Relaxed structures from a DFT study of Au on Ga's site at the Ga core of the 90° Shockley partial in GaAs (F-43m)

They can include metastable forms and reference structures, such as a clean host or a free molecule. Learned potentials proposed many of the starting structures, and made any amorphous part.

The host after the guest has left (288 As and 288 Ga atoms), relaxed in r2SCAN:
576
Lattice="19.6274 -19.6999 0.0151 21.968 19.6999 -0.0305 0 0 16.0337" pbc="T T T"
As 20.431 -16.819 0.016
Ga 22.71 -15.976 0.039
As 15.67 -13.541 0.013
As 22.613 -13.523 0.018
Ga 17.986 -12.715 0.018
Ga 24.883 -12.642 0.02
As 10.974 -10.271 0.024
As 17.962 -10.257 0.011
As 24.87 -10.207 0.006
Ga 20.278 -9.433 0.011
As 20.316 -6.978 0.007
As 27.199 -6.966 0.002
Ga 29.505 -6.174 0.015
Ga 22.629 -6.144 0.006
Ga 8.684 -6.016 0.033
As 22.741 -3.694 0.008
As 29.546 -3.734 0.006
Ga 3.847 -2.86 0.023
Ga 25.055 -2.854 -0.002
As 25.305 -0.413 0.022
Ga 1.158 0.43 0.001
As 28.119 2.819 0.005
As 35.435 2.817 -0.005
As 21.127 2.869 -0.006
Ga 23.471 3.707 -0.001
Ga 37.739 3.701 -0.011
Ga 9.788 3.903 0.025
As 16.677 6.131 -0.005
As 30.583 6.069 0.016
As 23.585 6.169 0
Ga 32.916 6.93 -0.006
Ga 12.141 7.017 -0.013
Ga 18.982 6.963 -0.007
Ga 25.921 6.994 0.006
As 12.137 9.438 -0.013
As 19.017 9.417 -0.006
As 25.97 9.466 0
Ga 14.438 10.22 0.017
Ga 21.319 10.257 -0.009
Ga 28.304 10.299 0.009
As 14.413 12.65 0.046
As 21.293 12.715 -0.017
As 28.319 12.791 0.001
Ga 16.696 13.471 -0.02
Ga 23.598 13.547 -0.013
As 23.506 16.006 -0.021
Ga 18.862 16.795 -0.023
As 8.706 -3.495 0.054
As 3.531 -0.4 0.064
As 7.558 3.006 0.062
Ga 30.533 3.561 0.053
Ga 31.852 -3.01 0.156
Ga 8.171 0.659 0.521
As 32.366 -0.62 0.592
Ga 10.448 0.635 1.565
As 34.675 -0.606 1.715
As 28.686 -0.448 1.938
As 16.978 -16.823 2.01
Ga 19.272 -15.985 2.024
As 19.162 -13.533 2.018
As 26.013 -13.437 2.026
Ga 14.454 -12.766 2.018
Ga 21.46 -12.703 2.022
As 14.46 -10.282 2.016
As 21.432 -10.251 2.013
As 28.296 -10.213 2.001
Ga 30.615 -9.483 2.003
Ga 9.811 -9.404 2.028
Ga 16.791 -9.449 2.018
Ga 23.73 -9.409 2.016
As 30.608 -7.065 2.003
As 16.836 -6.98 2.019
As 23.764 -6.964 2.009
As 9.84 -6.903 2.032
Ga 19.171 -6.16 2.013
Ga 12.201 -6.129 1.986
Ga 26.071 -6.148 2.004
As 5.057 -3.66 2.031
As 12.303 -3.664 1.963
As 19.291 -3.701 2.018
As 26.158 -3.701 2
Ga 35.104 -3.012 1.977
Ga 14.694 -2.871 1.991
Ga 21.626 -2.861 2.011
Ga 28.467 -2.904 2.007
As 15.069 -0.43 2
As 21.875 -0.41 2.026
Ga 17.402 0.399 1.998
Ga 24.207 0.436 2.006
Ga 39.316 0.427 1.965
As 17.676 2.847 1.992
As 4.203 2.892 2.036
As 24.604 2.877 2.009
As 10.9 3.014 1.965
Ga 34.129 3.549 1.993
Ga 19.996 3.688 1.996
Ga 26.989 3.678 2.008
Ga 6.423 3.842 2.037
Ga 13.192 3.758 1.976
As 20.113 6.143 1.998
As 27.071 6.15 2.013
As 34.085 6.057 1.99
As 13.252 6.192 1.989
Ga 29.427 6.928 2.025
Ga 15.557 6.964 1.998
Ga 22.43 6.983 2
Ga 8.675 7.069 1.976
As 15.579 9.4 2.009
As 22.474 9.442 1.997
As 29.461 9.426 2.011
Ga 17.87 10.231 1.998
Ga 24.791 10.274 2
As 17.841 12.678 1.992
As 24.776 12.737 1.994
Ga 20.126 13.518 1.988
Ga 27.095 13.577 2
As 20.027 15.972 1.975
Ga 22.304 16.817 1.978
As 22.012 19.278 1.973
Ga 32.896 -6.288 2.089
Ga 7.369 -2.753 2.077
Ga 4.562 0.44 2.128
As 31.68 2.748 2.101
As 32.857 -3.864 2.18
As 6.888 -0.332 2.318
Ga 30.964 0.367 2.336
As 11.535 -0.345 3.638
Ga 35.713 0.397 3.828
Ga 11.125 -2.76 3.938
As 38.109 -0.434 3.899
Ga 27.633 0.388 3.94
As 20.413 -16.823 4.035
Ga 22.69 -15.975 4.048
As 15.666 -13.554 4.017
As 22.599 -13.528 4.032
Ga 17.984 -12.724 4.019
Ga 24.876 -12.673 4.042
As 10.975 -10.276 4.027
As 17.966 -10.265 4.017
As 24.851 -10.238 4.025
Ga 13.303 -9.427 4.022
Ga 20.281 -9.437 4.017
Ga 27.148 -9.44 4.011
As 20.325 -6.981 4.013
As 27.155 -7.017 4.01
As 13.337 -6.943 4.017
Ga 29.47 -6.315 4.007
Ga 15.685 -6.134 4.025
Ga 22.638 -6.143 4.013
Ga 8.663 -6.021 4.036
As 29.454 -3.908 3.993
As 36.244 -3.766 3.997
As 15.785 -3.665 4.042
As 22.754 -3.692 4.01
As 8.674 -3.507 4.05
Ga 3.79 -2.876 4.023
Ga 18.155 -2.866 4.024
Ga 25.072 -2.865 4.005
As 25.314 -0.413 4.003
Ga 1.09 0.423 4.028
Ga 13.878 0.417 3.957
Ga 20.778 0.422 4.038
As 28.127 2.824 4.032
As 35.407 2.841 3.977
As 14.251 2.862 3.967
As 21.117 2.867 4.006
As 7.529 3.028 4.028
Ga 16.562 3.672 3.995
Ga 23.461 3.706 4.006
Ga 37.737 3.686 3.975
Ga 9.793 3.874 3.978
As 16.666 6.122 4
As 23.578 6.167 4.007
As 9.817 6.286 3.971
Ga 32.926 6.925 4.004
Ga 12.128 7.016 3.994
Ga 18.971 6.953 4.001
Ga 25.914 6.99 4.009
As 12.13 9.441 4.001
As 19.01 9.404 3.998
As 25.961 9.46 4.005
Ga 14.442 10.193 4.019
Ga 21.31 10.243 4.001
Ga 28.295 10.289 4.007
As 14.43 12.617 4.046
As 21.279 12.698 3.993
As 28.302 12.777 4.001
Ga 16.694 13.485 3.997
Ga 23.579 13.526 3.994
As 23.468 15.981 3.986
Ga 18.861 16.814 3.965
As 3.389 -0.428 4.067
As 18.422 -0.415 4.055
Ga 30.556 3.589 4.105
As 30.583 6.084 4.057
Ga 31.673 -3.043 4.184
Ga 7.969 0.629 4.36
As 31.145 -0.64 4.666
Ga 10.205 0.613 5.412
As 28.882 -0.609 5.789
As 34.82 -0.475 5.886
Ga 39.226 0.409 5.939
As 10.897 2.936 5.923
As 16.94 -16.835 6.019
Ga 19.242 -15.997 6.031
As 19.146 -13.543 6.03
As 26.022 -13.474 6.049
Ga 14.498 -12.725 6.026
Ga 21.446 -12.71 6.034
As 14.484 -10.255 6.02
As 21.425 -10.258 6.025
As 28.298 -10.221 6.015
Ga 30.612 -9.469 6.024
Ga 9.81 -9.413 6.03
Ga 16.811 -9.437 6.02
Ga 23.722 -9.416 6.027
As 16.858 -6.975 6.013
As 23.758 -6.973 6.021
As 30.608 -7.045 6.032
As 9.821 -6.917 6.032
Ga 19.19 -6.154 6.017
Ga 26.066 -6.177 6.021
Ga 12.162 -6.067 6.014
As 4.992 -3.71 6.022
As 19.317 -3.698 6.012
As 26.137 -3.736 6.018
As 12.204 -3.57 6.01
Ga 28.445 -3.011 5.989
Ga 21.653 -2.858 6.018
Ga 35.089 -2.938 5.985
Ga 7.285 -2.817 6.034
Ga 14.612 -2.793 6.043
As 21.938 -0.409 6.017
Ga 17.239 0.416 6.045
Ga 24.278 0.436 6.023
As 4.202 2.891 6.037
As 17.667 2.853 6.005
As 24.598 2.882 6.016
Ga 13.19 3.727 5.975
Ga 19.993 3.685 6.008
Ga 26.969 3.688 6.012
Ga 34.222 3.666 6.023
Ga 6.452 3.79 6.044
As 20.108 6.142 6.009
As 34.146 6.136 6.006
As 13.241 6.169 5.989
As 27.064 6.154 6.017
Ga 15.549 6.951 6.005
Ga 22.424 6.973 6.01
Ga 29.412 6.961 6.035
Ga 8.68 7.054 5.986
As 15.577 9.385 6.016
As 22.463 9.43 6.007
As 29.449 9.441 6.017
Ga 17.869 10.218 6
Ga 24.779 10.251 6.009
As 17.843 12.662 5.991
As 24.749 12.71 6.002
Ga 20.12 13.522 5.993
Ga 27.062 13.532 6
As 20.014 15.978 5.977
Ga 22.29 16.818 5.988
As 21.946 19.275 5.986
Ga 32.909 -6.29 6.058
As 32.878 -3.863 6.109
As 14.819 -0.333 6.112
Ga 4.422 0.431 6.084
As 31.898 2.804 6.11
As 6.686 -0.412 6.156
Ga 32.555 0.405 6.341
As 10.135 -0.399 7.688
Ga 10.806 -2.79 7.929
Ga 35.915 0.361 7.902
Ga 9.841 3.82 7.924
As 20.408 -16.825 8.039
Ga 22.686 -15.977 8.04
As 15.672 -13.552 8.032
As 22.605 -13.525 8.039
Ga 17.987 -12.722 8.036
Ga 24.881 -12.654 8.035
As 10.977 -10.262 8.037
As 17.97 -10.262 8.026
As 24.871 -10.215 8.031
Ga 13.306 -9.425 8.019
Ga 20.285 -9.433 8.029
Ga 27.174 -9.408 8.022
As 20.335 -6.976 8.02
As 27.203 -6.968 8.028
As 13.348 -6.943 7.996
Ga 29.515 -6.187 8.037
Ga 8.59 -6.141 8.037
Ga 15.699 -6.146 8.01
Ga 22.649 -6.135 8.026
As 36.248 -3.794 7.973
As 8.5 -3.678 8.037
As 15.819 -3.685 7.994
As 22.782 -3.68 8.019
As 29.565 -3.738 8.034
Ga 3.8 -2.881 8.037
Ga 18.182 -2.868 8.012
Ga 25.109 -2.85 8.029
As 18.473 -0.42 7.994
As 25.508 -0.41 7.953
As 38.232 -0.441 7.988
Ga 20.824 0.419 8.01
Ga 27.918 0.406 7.971
As 35.431 2.808 8.013
As 7.608 2.907 8.017
As 21.121 2.867 8.015
As 28.18 2.856 7.991
As 14.335 2.997 7.998
Ga 23.466 3.699 8.024
Ga 37.737 3.689 8.01
Ga 16.624 3.751 8.007
As 30.593 6.104 8.029
As 9.823 6.241 7.972
As 16.697 6.182 8.016
As 23.572 6.157 8.019
Ga 32.932 6.943 8.011
Ga 12.127 7.006 7.99
Ga 18.995 6.991 8.012
Ga 25.909 6.964 8.026
As 12.128 9.429 8.006
As 19.018 9.435 8.012
As 25.942 9.429 8.018
Ga 14.439 10.192 8.018
Ga 28.269 10.244 8.026
Ga 21.317 10.261 8.01
As 14.422 12.617 8.039
As 21.28 12.714 8.004
As 28.242 12.712 8.012
Ga 16.697 13.466 7.99
Ga 23.58 13.535 8.006
As 23.47 15.99 8
Ga 18.865 16.797 7.988
As 3.394 -0.431 8.102
Ga 1.065 0.417 8.052
Ga 7.868 0.44 8.079
Ga 30.587 3.616 8.068
Ga 31.883 -3.026 8.165
Ga 13.851 0.615 8.234
As 32.438 -0.637 8.573
Ga 11.604 0.678 9.271
As 34.701 -0.628 9.769
As 12.228 -3.56 9.887
As 10.967 2.976 9.896
As 16.972 -16.828 10.038
Ga 19.268 -15.989 10.048
As 19.161 -13.536 10.041
As 26.029 -13.484 10.026
Ga 14.461 -12.762 10.032
Ga 21.459 -12.703 10.041
As 14.469 -10.28 10.019
As 21.438 -10.249 10.033
As 28.299 -10.241 10.021
Ga 16.8 -9.45 10.025
Ga 30.607 -9.479 10.024
Ga 9.815 -9.409 10.047
Ga 23.735 -9.402 10.034
As 30.601 -7.058 10.039
As 16.854 -6.985 10.013
As 23.779 -6.954 10.029
As 9.831 -6.911 10.034
Ga 19.188 -6.158 10.02
Ga 12.175 -6.062 9.971
Ga 26.086 -6.129 10.03
As 19.329 -3.7 10.008
As 26.203 -3.68 10.035
Ga 35.128 -3.035 9.992
Ga 21.667 -2.852 10.019
Ga 14.674 -2.835 9.982
As 15.145 -0.412 10.025
As 22.001 -0.407 9.986
As 28.843 -0.436 10.04
Ga 17.457 0.414 10.034
Ga 24.376 0.421 9.99
Ga 39.292 0.42 10.015
As 4.214 2.886 10.029
As 17.691 2.866 10.014
As 24.638 2.874 10.014
Ga 34.14 3.566 10.014
Ga 20.007 3.698 10.022
Ga 27.022 3.654 10.04
Ga 6.457 3.781 9.973
Ga 13.215 3.852 9.974
As 27.085 6.132 10.023
As 34.096 6.07 10.009
As 20.117 6.152 10.016
As 13.265 6.26 10.013
Ga 8.689 7.032 9.978
Ga 15.576 6.997 10.021
Ga 22.432 6.983 10.022
As 15.583 9.425 10.032
As 22.468 9.441 10.017
As 29.46 9.423 10.029
Ga 17.875 10.247 10.018
Ga 24.785 10.262 10.02
As 17.84 12.691 10.012
As 24.758 12.724 10.014
Ga 20.125 13.527 10.011
Ga 27.074 13.544 10.021
As 20.023 15.979 10
Ga 22.302 16.82 10.011
Ga 32.91 -6.34 10.078
As 32.906 -3.94 10.146
As 5.015 -3.692 10.053
Ga 7.339 -2.875 10.089
Ga 28.527 -2.887 10.061
As 6.913 -0.414 10.146
Ga 4.538 0.435 10.079
As 31.711 2.796 10.106
Ga 29.435 6.93 10.052
As 21.998 19.278 10.05
Ga 31.172 0.394 10.341
As 11.55 -0.33 11.663
As 38.098 -0.436 11.949
Ga 35.702 0.391 11.879
Ga 9.88 3.79 11.921
As 15.666 -13.555 12.034
As 22.611 -13.529 12.047
Ga 17.983 -12.723 12.038
Ga 24.889 -12.679 12.036
As 10.978 -10.271 12.047
As 17.968 -10.264 12.031
As 24.865 -10.239 12.034
Ga 13.306 -9.426 12.013
Ga 20.283 -9.433 12.034
Ga 27.159 -9.424 12.021
As 20.333 -6.977 12.026
As 27.171 -6.996 12.033
As 13.345 -6.943 11.978
Ga 15.7 -6.156 12.012
Ga 29.473 -6.232 12.038
Ga 22.647 -6.132 12.03
Ga 8.677 -6.04 12.047
As 36.244 -3.772 12.03
As 15.824 -3.696 11.987
As 22.779 -3.682 12.025
Ga 18.195 -2.875 12.006
Ga 11.158 -2.78 11.954
Ga 25.103 -2.846 12.043
As 18.573 -0.434 12.01
As 25.415 -0.406 12.033
Ga 13.991 0.419 11.991
Ga 20.9 0.421 12.004
As 35.399 2.84 12.005
As 14.248 2.885 11.975
As 21.147 2.873 12.016
As 7.567 3.054 12.033
Ga 16.569 3.686 12.012
Ga 23.49 3.702 12.022
Ga 37.729 3.683 12
As 16.674 6.139 12.023
As 9.829 6.225 11.975
As 23.592 6.165 12.02
Ga 32.928 6.929 12.024
Ga 12.123 7.028 12.014
Ga 18.981 6.965 12.02
Ga 25.927 6.984 12.024
As 19.015 9.417 12.018
As 12.122 9.45 12.026
As 25.969 9.458 12.02
Ga 14.439 10.198 12.046
Ga 21.317 10.256 12.022
Ga 28.301 10.289 12.028
As 21.289 12.713 12.016
As 28.31 12.779 12.02
Ga 16.688 13.483 12.021
Ga 23.593 13.542 12.021
As 23.495 16.001 12.016
Ga 18.858 16.814 11.994
As 20.439 -16.821 12.053
Ga 22.718 -15.978 12.056
As 29.522 -3.821 12.064
As 8.706 -3.526 12.056
Ga 31.806 -3.024 12.122
Ga 3.831 -2.867 12.067
As 3.542 -0.402 12.133
Ga 27.788 0.348 12.13
Ga 1.177 0.43 12.072
As 28.151 2.818 12.065
Ga 30.562 3.584 12.129
As 30.591 6.084 12.079
As 14.422 12.62 12.074
Ga 7.591 0.668 12.176
As 31.477 -0.684 12.433
Ga 11.078 0.68 13.783
As 16.953 -16.828 14.038
Ga 19.258 -15.992 14.048
As 19.152 -13.538 14.046
Ga 14.49 -12.726 14.038
Ga 21.454 -12.707 14.049
As 14.479 -10.255 14.024
As 21.429 -10.253 14.041
As 28.307 -10.22 14.019
Ga 16.808 -9.441 14.033
Ga 23.727 -9.408 14.034
Ga 30.612 -9.448 14.044
As 16.855 -6.981 14.021
As 23.765 -6.962 14.037
As 30.606 -7.027 14.049
Ga 19.186 -6.159 14.028
Ga 12.205 -6.129 13.998
Ga 26.072 -6.139 14.037
As 12.315 -3.657 13.958
As 19.317 -3.704 14.018
As 26.179 -3.7 14.049
Ga 14.712 -2.868 14.004
Ga 21.653 -2.86 14.024
Ga 35.092 -2.936 14.022
Ga 28.466 -2.816 14.031
As 34.855 -0.478 13.958
As 15.111 -0.425 13.981
As 21.95 -0.413 14.027
Ga 17.446 0.409 13.991
Ga 24.279 0.428 14.024
Ga 39.256 0.416 13.958
As 17.688 2.858 14.011
As 24.614 2.878 14.033
As 10.879 3.052 14.005
Ga 20.012 3.694 14.018
Ga 26.985 3.693 14.044
Ga 34.198 3.657 14.044
Ga 13.221 3.763 13.991
As 34.139 6.129 14.025
As 13.25 6.195 14.012
As 20.123 6.15 14.022
As 27.07 6.162 14.036
Ga 15.561 6.967 14.029
Ga 22.442 6.985 14.024
Ga 8.696 7.053 13.983
As 15.577 9.402 14.048
As 22.483 9.446 14.023
As 29.459 9.447 14.038
Ga 17.873 10.225 14.022
Ga 24.803 10.277 14.025
As 17.846 12.668 14.015
As 24.791 12.745 14.021
Ga 20.124 13.529 14.015
Ga 27.115 13.584 14.028
As 20.024 15.986 14.002
Ga 22.305 16.824 14.013
As 21.991 19.282 14.005
As 26.035 -13.449 14.053
Ga 9.816 -9.404 14.055
As 9.844 -6.901 14.053
Ga 32.906 -6.267 14.089
As 32.878 -3.847 14.136
As 5.095 -3.643 14.057
Ga 7.434 -2.778 14.076
As 28.988 -0.454 14.08
Ga 4.703 0.463 14.137
As 31.88 2.775 14.133
As 4.24 2.896 14.054
Ga 6.464 3.826 14.085
Ga 29.417 6.959 14.059
As 7.195 -0.305 14.337
Ga 32.56 0.374 14.286
As 11.745 -0.405 15.818
Ga 27.653 0.362 15.908
Ga 35.953 0.385 15.92
Ga 13.309 -9.446 16.035
Ga 27.174 -9.404 16.027
As 13.358 -6.972 16.015
Ga 15.704 -6.166 16.03
As 36.244 -3.793 16.007
As 15.835 -3.705 16.02
Ga 18.193 -2.88 16.026
Ga 11.173 -2.831 15.968
As 18.498 -0.432 16.021
As 38.25 -0.442 16.001
Ga 14.073 0.428 15.99
Ga 20.829 0.42 16.024
As 14.263 2.882 16.003
Ga 16.58 3.682 16.017
As 9.826 6.304 15.997
